DFT results

- Pt2Zr5N4 (P-3m1, No. 164): r2SCAN meta-GGA modulus of rigidity (G) 95 GPa, modulus of elasticity in tension 248 GPa
- Co2VAl (Fm-3m, No. 225), elements: metals: r2SCAN meta-GGA lowest antisite pair formation energy 1.02 eV
- Nb5Cu4Si4 (I4/m): r2SCAN meta-GGA net spin moment 0.0 μ_B/atom
- CaZnGe2N4 (I-4): HSE06 hybrid DFT calculated direct band gap 3.05 eV
- SrY9Ga2S8 (P2/m), (301) surface: DFT (PBEsol) work function φ 3.0 eV
- HfTi2TaNbC5 (Imm2, No. 44): r2SCAN meta-GGA formation energy from the elements -0.9 eV/atom
- LuY4Co4Al3 (Pmc21): r2SCAN meta-GGA E_coh 4.44 eV/atom, total density of states (TDOS) at EF 0.631 per eV per atom
- SmNi2As2 (I4/mmm, No. 139): r2SCAN meta-GGA atomic volume 16 Å3/atom
- Bi2Ge3Se6 (R3m, No. 160): r2SCAN+D4 atomic volume 26 Å3/atom
- Mg3Ti2N4 (P-3m1, No. 164): r2SCAN meta-GGA formation energy from the elements -1.4 eV/atom
- La2Cu2Pb (Cmmm, No. 65), (111) surface plane: r2SCAN meta-GGA E_surf 0.9 J/m2
- H2Si2C2O (P-3m1, No. 164): r2SCAN meta-GGA atomic volume 10 Å3/atom
- Ta3W12ReN24 (P-31m, No. 162): r2SCAN meta-GGA atomic volume 11 Å3/atom
- Y7Zr8N16 (R-3m, No. 166): r2SCAN meta-GGA atomic volume 13 Å3/atom
- In6Ga7BiP14 (R3, No. 146): r2SCANh atomic volume 23 Å3/atom
- Hf7TiO16 (P1, No. 1): r2SCAN meta-GGA net spin moment 0.0 μ_B/atom
- ScMgBi2 (P-3m1, No. 164): r2SCAN+rVV10 density ρ 7.40 g/cc, formation energy ΔEcp relative to the most competing phases 66 meV/atom, E_coh 3.28 eV/atom, total density of states (TDOS) at EF 0.44 per eV per atom
- yttrium orthoniobate (P2/c, No. 13): r2SCAN meta-GGA net spin moment 0.0 μ_B/atom
- Ca5Bi3 (P63/mcm): r2SCAN+rVV10 formation energy from the elements -1.0 eV/atom
- Rb2GeCl4 (Pnma, No. 62), (011) surface plane: r2SCAN+rVV10 E_surf 0.3 J/m2
- BaSr2La3Te6 (P4/mmm, No. 123): r2SCAN+rVV10 bulk modulus K 47 GPa
- NiAl2O (P-4m2, No. 115): r2SCAN meta-GGA calculated bandgap energy 0.0 eV
- Zr4As3 (I-43d, No. 220), (110) surface plane: r2SCAN meta-GGA E_surf 1.6 J/m2
- Sr2BiVO6 (Cmc21, No. 36), (130) surface plane: r2SCAN meta-GGA ionization potential (IP) 4.8 eV